First-principles data

amorphous mixed oxide of indium, gallium and zinc in the atomic proportions 2:1:2, metal with a share of the trapped electrons at interstitial H (charge -1; with two electrons trapped on metals)
functional: LAK ΔSCF on r²SCAN geometries
remark: not checked against measurements; a learned potential made the glass; some sites may ionize in a larger cell; most sites include a lasting rearrangement of the glass; most sites are probably less stable than at charge +1
1-sigma scatter of the Ga 2p core-electron binding energy shift (ΔCEBE) across 4 sites where the atom concerned is gallium: 0.28 eV

amorphous Ga-Zn oxide (Ga:Zn = 1:2), metal atom (of those within 4 Å) whose 1s level changes most at an O vacancy (charge +2)
functional: HSE06 ΔSCF on r²SCAN geometries
remark: not checked against measurements; a learned potential made the glass; some sites include a lasting rearrangement of the glass
1-sigma scatter of the Ga 2p core-electron binding energy shift (ΔCEBE) across 6 sites where the atom concerned is gallium: 0.52 eV